{"formula": "ferroelectric NbLiO₃", "case": "rhodium substitutional on lithium, in the growth that favours it most, with chemical potentials relative to the elements of 0 eV for Rh and -3.02 eV for Li", "xc": "r2SCAN with HSE06 band edges", "remark": "not checked against measurements", "charge-state -2 formation energy (E_F at the VB maximum) [eV]": 10.31, "ΔH_f (E_F = E_VBM + E_g/2) [eV]": -0.49}
{"formula": "zinc blende BP", "sg": "F4̄3m", "case": "silver interstitial defect, in the growth that favours it most, with chemical potentials relative to the elements of 0 eV for Ag", "xc": "r2SCAN with HSE06 band edges", "remark": "a lower state may be missing; not checked against measurements", "charge-state +1 formation energy (E_F at the VB maximum) [eV]": 7.05, "ΔH_f (E_F = E_VBM + E_g/2) [eV]": 8.03}
{"formula": "orthorhombic ZrPbO₃", "case": "tin substitutional on lead, on the 4g site with 4 O neighbours at a mean 2.50 Å, in the growth that favours it most, with chemical potentials relative to the elements of -0.8 eV for Sn and 0 eV for Pb", "xc": "r2SCAN with HSE06 band edges", "remark": "not checked against measurements", "charge-state -3 formation energy (E_F at the VB maximum) [eV]": 12.59}
{"formula": "cubic AlGa₇As₈", "sg": "F4̄3m", "case": "titanium substitutional on aluminum, an ordered alloy, in the growth that favours it most, with chemical potentials relative to the elements of -2.13 eV for Ti and -1.25 eV for Al", "xc": "r2SCAN with HSE06 band edges", "remark": "not checked against measurements", "charge-state +1 formation energy (E_F at the VB maximum) [eV]": 1.09, "charge-state 0 formation energy (E_F at the VB maximum) [eV]": 1.71, "charge-state -1 formation energy (E_F at the VB maximum) [eV]": 2.96, "ΔH_f (E_F = E_VBM + E_g/2) [eV]": 1.71}
{"formula": "InAl3As4", "sg": "P-43m", "case": "Fe on In's site, an ordered alloy, in the growth that favours it most, with chemical potentials relative to the elements of 0 eV for Fe and -0.56 eV for In", "xc": "r2SCAN with HSE06 band edges", "remark": "not checked against measurements", "charge-state 0 formation energy (E_F at the VB maximum) [eV]": 0.94, "charge-state -1 formation energy (E_F at the VB maximum) [eV]": 2.05, "charge-state -2 formation energy (E_F at the VB maximum) [eV]": 4.32, "ΔH_f (E_F = E_VBM + E_g/2) [eV]": 0.94}
{"formula": "tetragonal ZrO₂", "case": "silver substitutional on zirconium, with the pure elements as reservoirs", "xc": "HSE", "remark": "a hybrid suits this metal reservoir poorly; not checked against measurements", "charge-state +1 formation energy (E_F at the VB maximum) [eV]": 11.69}
{"formula": "monoclinic As₂Te₃", "case": "cobalt interstitial defect, in the growth that favours it most, with chemical potentials relative to the elements of -1.19 eV for Co", "xc": "r2SCAN+rVV10 with HSE06 band edges", "remark": "a lower state may be missing; not checked against measurements", "charge-state +3 formation energy (E_F at the VB maximum) [eV]": 1.38, "charge-state +2 formation energy (E_F at the VB maximum) [eV]": 1.49, "charge-state 0 formation energy (E_F at the VB maximum) [eV]": 1.95, "charge-state -1 formation energy (E_F at the VB maximum) [eV]": 2.55}
{"formula": "ZrHfO₄", "sg": "Cmmm", "case": "strontium substitutional on hafnium, in the growth that favours it most, with chemical potentials relative to the elements of -5.72 eV for Sr and -9.21 eV for Hf", "xc": "r2SCAN with HSE06 band edges + a polaron self-interaction correction", "remark": "the host itself is unstable; the chemical potentials are unsure; not checked against measurements", "charge-state -1 formation energy (E_F at the VB maximum) [eV]": 5.35}
{"formula": "zinc blende ZnS", "case": "germanium substitutional on zinc, in the growth that favours it most, with chemical potentials relative to the elements of 0 eV for Ge and -1.36 eV for Zn", "xc": "r2SCAN with HSE06 band edges", "remark": "not checked against measurements", "charge-state +2 formation energy (E_F at the VB maximum) [eV]": -1.64, "charge-state +1 formation energy (E_F at the VB maximum) [eV]": -0.20, "charge-state 0 formation energy (E_F at the VB maximum) [eV]": 1.47, "charge-state -1 formation energy (E_F at the VB maximum) [eV]": 4.99, "charge-state -2 formation energy (E_F at the VB maximum) [eV]": 8.56, "ΔH_f (E_F = E_VBM + E_g/2) [eV]": 1.47}
{"formula": "cubic Al₃GaP₄", "sg": "P4̄3m", "case": "barium substitutional on gallium, an ordered alloy, in the growth that favours it most, with chemical potentials relative to the elements of -2.41 eV for Ba and -0.74 eV for Ga", "xc": "r2SCAN with HSE06 band edges", "remark": "not converged with the cell's size; the defect may not keep this charge in a larger cell; not checked against measurements", "charge-state +2 formation energy (E_F at the VB maximum) [eV]": 3.77}
{"formula": "triclinic Ge₄SeS₃", "sg": "P1̄", "case": "oxygen interstitial defect, an ordered alloy, in the growth that favours it most, with chemical potentials relative to the elements of -2.85 eV for O", "xc": "r2SCAN+rVV10 with HSE06 band edges", "remark": "a lower state may be missing; not checked against measurements", "charge-state 0 formation energy (E_F at the VB maximum) [eV]": 1.44, "charge-state -1 formation energy (E_F at the VB maximum) [eV]": 2.84, "charge-state -2 formation energy (E_F at the VB maximum) [eV]": 3.49, "ΔH_f (E_F = E_VBM + E_g/2) [eV]": 1.44}
{"formula": "1T-HfS₂", "case": "potassium substitutional on hafnium, with the pure elements as reservoirs", "xc": "HSE", "remark": "a lower state may be missing; a hybrid suits this metal reservoir poorly; not checked against measurements", "charge-state -3 formation energy (E_F at the VB maximum) [eV]": 9.38}
{"formula": "BiSbTe3", "sg": "P2/m", "case": "interstitial Ag, an ordered alloy, in the growth that favours it most, with chemical potentials relative to the elements of -0.01 eV for Ag", "xc": "r2SCAN+rVV10 with HSE06 band edges", "remark": "an unsure finite-size correction; a lower state may be missing; not checked against measurements", "charge-state +1 formation energy (E_F at the VB maximum) [eV]": 0.15, "charge-state -1 formation energy (E_F at the VB maximum) [eV]": 1.57, "ΔH_f (E_F = E_VBM + E_g/2) [eV]": 0.46}
{"formula": "tetragonal SnZn₂O₄", "sg": "P4₁22", "case": "scandium substitutional on tin, in the growth that favours it most, with chemical potentials relative to the elements of -8.01 eV for Sc and -3.41 eV for Sn", "xc": "r2SCAN with HSE06 band edges", "remark": "not checked against measurements", "charge-state +1 formation energy (E_F at the VB maximum) [eV]": 1.41, "charge-state -1 formation energy (E_F at the VB maximum) [eV]": 2.94, "ΔH_f (E_F = E_VBM + E_g/2) [eV]": 1.31}
{"formula": "tetragonal Al₂SbAs", "sg": "P4̄m2", "case": "iron substitutional on aluminum, an ordered alloy, in the growth that favours it most, with chemical potentials relative to the elements of -0.1 eV for Fe and -0.48 eV for Al", "xc": "r2SCAN+rVV10 with HSE06 band edges", "remark": "not checked against measurements", "charge-state 0 formation energy (E_F at the VB maximum) [eV]": 1.47, "charge-state -1 formation energy (E_F at the VB maximum) [eV]": 2.34, "charge-state -2 formation energy (E_F at the VB maximum) [eV]": 4.26, "ΔH_f (E_F = E_VBM + E_g/2) [eV]": 1.47}
{"formula": "paratellurite (TeO₂)", "case": "manganese substitutional on tellurium, with the pure elements as reservoirs", "xc": "HSE", "remark": "a hybrid suits this metal reservoir poorly; not checked against measurements", "charge-state -2 formation energy (E_F at the VB maximum) [eV]": 1.98}
{"formula": "monoclinic Al₇ScN₈", "sg": "Cm", "case": "cadmium substitutional on aluminum, an ordered alloy, on the 2a site with 4 N neighbours at a mean 1.91 Å, in the growth that favours it most, with chemical potentials relative to the elements of 0 eV for Cd and -2.23 eV for Al", "xc": "r2SCAN with HSE06 band edges", "remark": "the host itself is unstable; the chemical potentials are unsure; not converged with the cell's size; an unsure finite-size correction; not checked against measurements", "charge-state -3 formation energy (E_F at the VB maximum) [eV]": 16.32}
{"formula": "antimonselite (Sb₂Se₃)", "case": "tungsten interstitial defect, in the growth that favours it most, with chemical potentials relative to the elements of -0.88 eV for W", "xc": "r2SCAN+rVV10 with HSE06 band edges", "remark": "a lower state may be missing; an unsure finite-size correction; not checked against measurements", "charge-state +6 formation energy (E_F at the VB maximum) [eV]": -0.82}
{"formula": "cubic Al₄Sb₃As", "sg": "P4̄3m", "case": "boron substitutional on antimony, an ordered alloy, in the growth that favours it most, with chemical potentials relative to the elements of -0.1 eV for B and -0.48 eV for Sb", "xc": "r2SCAN+rVV10 with HSE06 band edges", "remark": "not converged with the cell's size; not checked against measurements", "charge-state -1 formation energy (E_F at the VB maximum) [eV]": 3.06}
{"formula": "LiNbO3-type TaLiO₃", "case": "palladium substitutional on tantalum, in the growth that favours it most, with chemical potentials relative to the elements of -0.08 eV for Pd and -8.51 eV for Ta", "xc": "r2SCAN with HSE06 band edges", "remark": "not checked against measurements", "charge-state +2 formation energy (E_F at the VB maximum) [eV]": 0.74, "charge-state +1 formation energy (E_F at the VB maximum) [eV]": 1.81, "charge-state -1 formation energy (E_F at the VB maximum) [eV]": 4.42, "charge-state -2 formation energy (E_F at the VB maximum) [eV]": 7.68, "charge-state -3 formation energy (E_F at the VB maximum) [eV]": 11.12, "charge-state -4 formation energy (E_F at the VB maximum) [eV]": 15.94}
{"formula": "stibnite Sb₂S₃", "sg": "Pnma", "case": "molybdenum interstitial defect, in the growth that favours it most, with chemical potentials relative to the elements of -1.92 eV for Mo", "xc": "r2SCAN+rVV10 with HSE06 band edges", "remark": "a lower state may be missing; an unsure finite-size correction; not checked against measurements", "charge-state +6 formation energy (E_F at the VB maximum) [eV]": -1.87}
{"formula": "ζ-Nb₂O₅", "case": "argon interstitial defect, in the growth that favours it most, with chemical potentials relative to the elements of 0 eV for Ar", "xc": "r2SCAN with HSE06 band edges", "remark": "a lower state may be missing; the guest may have taken a host atom's site; not checked against measurements", "charge-state +3 formation energy (E_F at the VB maximum) [eV]": -0.84, "charge-state +2 formation energy (E_F at the VB maximum) [eV]": 0.80}
{"formula": "zircon (ZrSiO₄)", "case": "tantalum interstitial defect, in the growth that favours it most, with chemical potentials relative to the elements of -0.46 eV for Ta", "xc": "r2SCAN with HSE06 band edges", "remark": "a lower state may be missing; not checked against measurements", "charge-state +2 formation energy (E_F at the VB maximum) [eV]": -1.35, "charge-state +1 formation energy (E_F at the VB maximum) [eV]": 3.07, "charge-state 0 formation energy (E_F at the VB maximum) [eV]": 8.07, "charge-state -2 formation energy (E_F at the VB maximum) [eV]": 19.42, "charge-state -3 formation energy (E_F at the VB maximum) [eV]": 25.39, "charge-state -4 formation energy (E_F at the VB maximum) [eV]": 32.26}
{"formula": "ZB InP", "case": "vanadium substitutional on indium, in the growth that favours it most, with chemical potentials relative to the elements of -1.68 eV for V and -0.52 eV for In", "xc": "r2SCAN+rVV10 with HSE06 band edges", "remark": "the defect may not keep this charge in a larger cell; not checked against measurements", "charge-state +2 formation energy (E_F at the VB maximum) [eV]": 1.58}
{"formula": "cubic In₄AsP₃", "sg": "P4̄3m", "case": "bismuth substitutional on phosphorus, an ordered alloy, in the growth that favours it most, with chemical potentials relative to the elements of 0 eV for Bi and -0.62 eV for P", "xc": "r2SCAN+rVV10 with HSE06 band edges", "remark": "not converged with the cell's size; not checked against measurements", "charge-state +1 formation energy (E_F at the VB maximum) [eV]": 0.64}
{"formula": "rock salt PbSe", "sg": "Fm3̄m", "case": "phosphorus substitutional on selenium, in the growth that favours it most, with chemical potentials relative to the elements of -0.04 eV for P and -1.31 eV for Se", "xc": "r2SCAN+rVV10 with HSE06 band edges + a hydrogenic model with r2SCAN's band mass", "remark": "not checked against measurements", "charge-state 0 formation energy (E_F at the VB maximum) [eV]": 0.61}
{"formula": "cubic Al₃InP₄", "sg": "P4̄3m", "case": "nickel interstitial defect, an ordered alloy, in the growth that favours it most, with chemical potentials relative to the elements of -0.47 eV for Ni", "xc": "r2SCAN with HSE06 band edges", "remark": "a lower state may be missing; not checked against measurements", "charge-state +2 formation energy (E_F at the VB maximum) [eV]": 0.44, "charge-state +1 formation energy (E_F at the VB maximum) [eV]": 0.66, "charge-state 0 formation energy (E_F at the VB maximum) [eV]": 1.49, "charge-state -2 formation energy (E_F at the VB maximum) [eV]": 7.13, "ΔH_f (E_F = E_VBM + E_g/2) [eV]": 1.49}
{"formula": "cubic AlGa₃P₄", "sg": "P4̄3m", "case": "cobalt substitutional on gallium, an ordered alloy, in the growth that favours it most, with chemical potentials relative to the elements of -0.53 eV for Co and -0.54 eV for Ga", "xc": "r2SCAN with HSE06 band edges", "remark": "the defect may not keep this charge in a larger cell; not checked against measurements", "charge-state +2 formation energy (E_F at the VB maximum) [eV]": 1.88}